Crystal & Symmetry & Case & Method & Remark & Result \\
\hline
the reaction Si3H8* → SiH3SiH2* + SiH3* on Si-terminated tetragonal MoSi2(112) precovered with 3.6 (Cp) per nm² & - & 1.65 nm² cell & harmonic transition-state theory on rev-vdW-DF2 & this method missed its lab check on clean surfaces' barriers; the layer rearranges into a higher form than its reference, and a lower one may exist; the barrier may be too high, as the path starts above the reactants' lowest state; the search may have missed a lower arrangement of the layer & log10 of the site-normalized backward rate constant in s⁻¹ at unit coverages, 300 °C 0.4 \\
c-BN & - & Si on the B site neighboring Mg on the B site, charge state 0 & r2SCAN meta-GGA & - & Bader charge of one N atom 1.1 Å from the defect center -2.27 e; average Bader charge of 2 N atoms 2.1 Å from the defect center -2.25 e; average Bader charge of 2 N atoms 2.2 Å from the defect center -2.23 e; Bader charge of one B atom 2.9 Å from the defect center 2.20 e; Bader charge of one N atom 2.9 Å from the defect center -2.25 e; Bader charge of one N atom 3.0 Å from the defect center -2.23 e \\
monoclinic HfO₂ & P2₁/c, monoclinic & Si on the Hf site neighboring Sc on the Hf site, charge 0, spin 1/2, about C1 symmetry, nucleus: O with 1 Si at 1.73 Å and 1 Hf at 2.21 Å, with the most spin & HSE06 hybrid DFT & a lower, rearranged state exists & smallest-magnitude principal value of the ¹⁷O hyperfine tensor 15.9 MHz; oxygen-17 hyperfine interaction tensor eigenvalue with the middle absolute value 16.4 MHz; largest-magnitude principal value of the ¹⁷O hyperfine tensor -238 MHz; A_iso^core(¹⁷O) 72.4 MHz \\
hexagonal La2O3 & P-3m1 & Ge on La's site next to N on O's site, in its lowest form at each charge & DD-r²SCAN & not checked against measurements & lowest principal value of the elastic dipole tensor for q = +2, EF = E_VBM (positive = expansive) -11.1 eV; second-largest principal value of the elastic dipole tensor Pij at q = +2 with the Fermi level at the valence band edge (positive sign for expansion) -3.1 eV; elastic dipole tensor, max. principal value (q = +2, EF at VBM, > 0 for expansion) 4.4 eV \\
amorphous InGaZnO_x (In/Ga/Zn molar ratio 2/1/3) & - & O atom (bonded to 2 In and 1 Ga; 2.68 Å from the defect) at interstitial H (charge -1; as a hydroxyl; nearest metals Zn at 2.5 Å, Zn at 2.5 Å, In at 2.7 Å, Ga at 2.7 Å and Zn at 3.2 Å) & r2SCAN meta-GGA & such values missed their lab check; a learned potential made the glass; it may ionize in a larger cell; metals trap two of the electrons, and in HSE06 such forms are almost never as stable as charge +1 & ¹⁷O quadrupolar coupling constant C_Q 4.68 MHz; quadrupolar asymmetry parameter ηQ 0.57 \\
amorphous Ga-Zn oxide (Ga:Zn = 1:2) & - & O atom (bonded to 2 Ga and 1 Zn; 2.84 Å from the defect) at interstitial H (charge -1; as a hydroxyl; nearest metals Zn at 2.5 Å, Zn at 2.6 Å, Ga at 2.7 Å, Zn at 2.7 Å and Ga at 2.7 Å) & HSE06 on r²SCAN geometries & such values missed their lab check; a learned potential made the glass; metals trap two of the electrons, and in HSE06 such forms are almost never as stable as charge +1; includes a lasting rearrangement of the glass & ¹⁷O quadrupolar coupling constant C_Q 5.87 MHz \\
hydroxylated bixbyite Y₂O₃(111) surface with a bridging OH density of 3.1 nm⁻² & - & reaction O-H* + Y(MeCp)3 → O-Y(MeCp)2* + MeCpH (first ligand exchange), surface supercell of 1.94 nm² & ωB97M-V//r²SCAN+rVV10 & r2SCAN+rVV10 missed its lab check on barriers; a higher saddle may lie on the way & Ea from the adsorbed state 1.40 eV; transition-state energy relative to the separated reactants -0.28 eV; reverse activation energy from the adsorbed products 0.83 eV \\
4H-SiC & - & O interstitial neighboring Mg on the Si site, 4H polytype, charge +1, spin 1/2, on the quasi-cubic site of Si, about C1 symmetry, nucleus: Si with 4 C at 1.86 to 1.90 Å, 1.87 Å from the atom with the most spin & HSE06 hybrid DFT & the isotropic part lacks core polarization & ²⁹Si HFC Axx (principal value of smallest magnitude) 27.6 MHz; ²⁹Si A-tensor principal component of second-largest magnitude 28.4 MHz; largest-magnitude principal value of the ²⁹Si hyperfine tensor 29.9 MHz \\
product complex of the gas-phase silylation Ni(CH2CHCH2)Cp + SiHCl3 → Ni(SiCl3)Cp + CH3CHCH2 & - & in the singlet electronic state & ωB97X-D3(BJ) & - & distance between the Ni and C atoms whose bond is broken in the reaction 2.00 Å; bond order (Mayer) of the Ni–C bond broken on going from reactants to products 1.29; distance between the H and Si atoms whose bond is broken in the reaction 4.11 Å; bond order (Mayer) of the H–Si bond broken on going from reactants to products 0.00; r(Ni–Si) for the bond made in the reaction 2.17 Å; Mayer bond index of the Ni-Si bond that the reaction creates 0.91 \\
ordered Ga₀.₇₅Al₀.₂₅P & P4̄3m, cubic & Cu interstitial, ordered alloy & HSE06 hybrid DFT & a lower state may be missing; a less sure level; may be too deep; less sure for a partly filled d or f shell; this method missed its lab check & (+/0) level relative to the valence band maximum 2.14 eV; (+/0) level's depth below the conduction band minimum 0.15 eV \\
chlorine-passivated (2×1) reconstruction of the germanium (001) surface, outside the reaction site & - & reaction F* + H* → HF(g) (recombinative desorption) at the two atoms of one dimer (Ge-F and Ge-H), surface supercell of 2.56 nm² & HSE06-D3(BJ)//r²SCAN+rVV10 with a ωB97M-V cluster correction & not checked against measurements & net reaction energy to the desorbed, separated products 1.60 eV; ΔE_rxn (adsorbed products, before desorption) 0.97 eV; energy needed to release the adsorbed product into the gas phase 0.63 eV \\
a-InGaO (In:Ga = 1:5) & - & O atom (bonded to 2 Ga at 1.78 to 1.80 Å), quenched structure 3, no defects & r²SCAN with semicore states & such values missed their lab check; a learned potential made the glass & ¹⁷O quadrupolar coupling constant C_Q 4.48 MHz \\
vapor-phase conversion of Co(CH₂CHCH₂)(CO)₂ into Co(CH₂CHCH₂)(C₂H₅)I(CO)₂ via CH₃CH₂I oxidative addition & - & - & transition-state theory with Eckart tunneling on ωB97M-V//ωB97X-D3(BJ) & this method missed its lab check on rates; may be far slower at low pressure; backside and radical paths weren't searched & log10 of the reaction efficiency k/k_coll at 100 °C in the high-pressure limit -23.2; log10 of the reaction efficiency k/k_coll at 200 °C in the high-pressure limit -19.6; log10 of the reaction efficiency k/k_coll at 300 °C in the high-pressure limit -17.2; log10 of the reaction efficiency k/k_coll at 400 °C in the high-pressure limit -15.5 \\
an O vacancy with added F near the interface of Si4O5N2 on Si(001) & - & 1.5 Å into the amorphous Si4O5N2 from interface 1 & HSE06 hybrid DFT & one site in one model; not checked against measurements & passivation reaction energy ΔEr (products minus reactants, F₂ molecules as the atom reservoir, EF at mid-gap of Si) -3.49 eV; energy of passivation by HF with elimination of 1/2 H₂ (EF midway between the Si VBM and CBM, negative if exothermic) -0.59 eV \\
an N dangling bond (backed by three Ga) near the interface of HfO2 on GaN(0001) & - & 1.2 Å into the GaN from interface 2, the N face, (000-1), of GaN against HfO2, total charge +1, reaction: among the atoms of N-H + H on an anion, a step that breaks N-H and O-H and forms N-H and O-H & r2SCAN meta-GGA & one path at one site in one model; not checked against measurements & energy of the initial configuration referenced to the lone neutral dangling bond, a free H₂ molecule and a hole at the GaN VBM -3.27 eV; E_final − [E(isolated DB⁰) + E(H₂, gas) + E(h⁺ at GaN VBM)] -3.27 eV \\
alpha-quartz SiO₂ & - & S on the O site neighboring C on the O site, energetically preferred configuration in each charge state & DD-r²SCAN & the supercell may bias an open shell's anisotropy; not checked against measurements & sensitivity of the defect formation energy to biaxial tensile strain in the (001) plane, charge state +1, electron chemical potential at the VBM 19 meV/%; lowest slope of formation energy vs. tensile strain among defect orientations, uniaxial stress along [100], charge +1, Fermi level at the valence band maximum -42 meV/%; max. dE_f/dε over orientations (uniaxial stress ∥ [100], tensile ε > 0, q = +1, EF = E_VBM) 38 meV/% \\
Co & P63/mmc & free-standing 1.34 nm diameter [0001] nanowire, 54 atoms per repeat & RPBE on rescaled PBEsol geometries & a lower magnetic state may have been missed & Fermi-level DOS per atom 0.840 states/(eV atom) \\
α-Al₂O₃ & - & Mg on the Al site neighboring Mg on the Al site, charge 0, spin 1, about Ci symmetry, nucleus: Mg with 6 O at 1.90 to 2.25 Å, part of the defect, 2.01 Å from the atom with the most spin, mean of 2 alike & HSE06 hybrid DFT & - & e²qQ/h for ²⁵Mg -7.94 MHz; electric field gradient asymmetry parameter 0.28; net spin within the atom's Voronoi cell 0.003 electrons; site-projected net spin of s character (PAW sphere) -0.002 electrons; l = 1 component of the spin population in the atom's PAW sphere -0.001 electrons; d contribution to the site's PAW-sphere spin magnetisation 0.001 electrons \\
baddeleyite (ZrO₂) & - & Sr on the Zr site neighboring N on the O site, charge -1, at a 3-fold site of O, C1 symmetry, local vibrational mode: the only one, mainly a stretch of O-N & PBEsol at r²SCAN's lattice & its lab check passed, but had no case like this; may lie within the host's longitudinal optical band & harm. freq. 860 cm⁻¹ \\
isolated slab with 6 metal-atom layers built from bulk ferroelectric Pca21 ZrO₂ in the (100) orientation & - & indium substituted for zirconium in the outermost cation layer, 2 In and 1 oxygen vacancy per 51 Å² (1×2) cell, bare surfaces, polar axis along c & r²SCAN+rVV10 & not checked against measurements; the doped film is only metastable; the k-mesh can miss a band edge & ionisation potential of the dopant-side surface 7.57 eV; IP (far surface) 7.58 eV; electron affinity χ on the dopant side 4.42 eV; EEA at the face opposite the dopant side 4.43 eV; calculated band gap (counting any surface states) 3.15 eV \\
the reaction CH3CH2CH3* → CH3CH2CH2* + H* on Al/Cu-terminated η2-CuAl(001) (axes b < c < a) & - & - & r²SCAN+rVV10//rev-vdW-DF2 & the same calculation in rev-vdW-DF2 missed its lab check & forward barrier Ea,fwd, referenced to the adsorbed reactant 1.45 eV; ETS − E(gas-phase reactant) 1.12 eV \\
zinc-blende GaP & F4̄3m, cubic & P vacancy defect neighboring Zn on the Ga site, energetically preferred configuration in each charge state & HSE06 hybrid DFT & not checked against measurements & formation energy change ΔE_form at the VBM for defect charge +2 and a -1.5% hydrostatic change in cell volume 146 meV; formation energy change ΔE_form at the VBM for defect charge +2 and a +1.5% hydrostatic change in cell volume -150 meV; strain-induced change in formation energy of the defect in charge state +2 with the Fermi level at the valence band maximum, most favourable orientation, (001) biaxial strain of -2% 338 meV; strain-induced change in formation energy of the defect in charge state +2 with the Fermi level at the valence band maximum, most favourable orientation, (001) biaxial strain of +2% 7 meV; strain-induced shift in formation energy for the lowest-energy defect orientation, uniaxial stress along [110], -1% strain, q = +2, EF = E_VBM 159 meV; strain-induced shift in formation energy for the lowest-energy defect orientation, uniaxial stress along [110], +1% strain, q = +2, EF = E_VBM -3 meV \\
amorphous InGaZnO_x (In/Ga/Zn molar ratio 1/3/6) & - & O atom (neighbours Ga at 1.85 Å (which has 4 O), Ga at 1.86 Å (4 O), Zn at 1.95 Å (4 O); 3.64 Å from the defect) at an O vacancy holding two H (charge 0; as two H on metals; the missing O was bonded to 1 Ga and 3 Zn; nearest metals Ga at 1.6 Å, Zn at 2.1 Å, Zn at 2.2 Å, Zn at 2.7 Å and Zn at 3.4 Å) & r2SCAN meta-GGA & such values missed their lab check; a learned potential made the glass & ¹⁷O quadrupolar coupling constant C_Q 5.93 MHz; quadrupolar asymmetry parameter ηQ 0.23 \\
Ru_i in amorphous Y₂O₃ & - & defect charge +3, EF at mid-gap, mean over cells (lowest-energy site in each) & r2SCAN meta-GGA & not checked against measurements; a learned potential made the glass; the glass settled further in some cells & heat of solution relative to bulk Ru 2.95 eV; dissolution energy with respect to a free Ru atom -3.32 eV \\